Simulation summary

The reaction O-ZnEt* → O-ZnH* + CH2=CH2 (β-hydride elimination; following O-H* + ZnEt2 → O-ZnEt* + C2H6; the grafted Zn is bonded to one O and one OH of the surface) on wurtzite-phase ZnO(0001) ALD starting surface with 5.6 bridging hydroxyls (OH) per nm² (surface supercell of 1.08 nm²) was studied in r2SCAN+rVV10 (remark: the polar slab has an unscreened field), where its q$_{Bader}$ of the reacting Zn atom at the TS equals 1.15 e and its q$_{Bader}$ of the reacting H atom at the TS equals -0.30 e.